Computed values

| Compound | Space group | observed | Method | Crystallographic density D$_x$ [g/cm³] | Formation energy ΔE$_{cp}$ relative to the most competing phases [meV per atom] | Cohesive energy [eV/atom] |
|---|---|---|---|---|---|---|
| monoclinic LiH$_2$PO$_4$ | #4 | LiH2PO4 (Pna21): density 2.03 g/cm³ | r²SCAN | 2.28 | 65 | 4.52 |